DFT results

Q: What does rev-vdW-DF2 give for Ru(tmm)(CO)3 adsorbed on Al/Ru-terminated RuAl(110) (tmm: trimethylenemethane) (remark: a pose with a barely broken bond is lower; some starts fell apart, so it may be short-lived)?
A: The nearest surface Al distance from adsorbate Ru is 2.69 Å, the nearest-neighbor distance from adsorbate Ru to surface Ru is 2.76 Å, the nearest surface Ru distance from adsorbate C is 2.14 Å, the nearest surface Al distance from adsorbate C is 2.26 Å, the nearest surface Ru distance from adsorbate O is 2.19 Å and the d_max(Ru-C) within the adsorbate is 2.25 Å.